Relaxed structures from a DFT study of the aqueous oxidation of the Si-Si bond of SiH3-SiH3 (a cluster model of silicon) by peracetic acid; 3 further explicit waters, one-step oxidation

They can include metastable forms and fragments. Learned potentials proposed many of the starting structures.

An intermediate (2 C, 16 H, 6 O and 2 Si atoms, singlet), relaxed in B3LYP-D4 in a continuum of water:
26
pbc="F F F"
Si -2.262 0.615 -0.197
Si -2.992 1.814 -2.102
O -0.491 0.954 -0.945
O 0.539 0.335 -0.118
C 1.315 1.182 0.545
C 1.142 2.652 0.362
O 2.165 0.675 1.285
O -0.478 -2.397 1.573
O 2.046 -1.901 1.553
O 3.162 -2.927 -0.531
H -3.742 0.417 0.244
H -1.962 -0.856 -0.241
H -1.838 1.296 1.064
H -1.998 2.373 -3.062
H -3.906 0.937 -2.893
H -3.827 2.961 -1.634
H 2.12 -0.888 1.448
H 0.129 2.945 0.673
H 1.24 2.908 -0.703
H 1.894 3.181 0.958
H -0.946 -1.855 0.909
H -0.712 -3.315 1.362
H 2.47 -2.325 0.724
H 1.045 -2.127 1.546
H 2.648 -2.759 -1.338
H 3.24 -3.894 -0.481
